Calculated properties

According to r2SCAN+rVV10, a (110)-oriented surface of orthorhombic Tl$_{3}$NbS$_{4}$ [Fdd2, #43] has an ionization potential of 5.09 eV. According to DFT-r2SCAN, cubic La$_{3}$Ti$_{4}$O$_{12}$ [Im$\bar{3}$, #204] has a net moment of 0.00 μB per atom.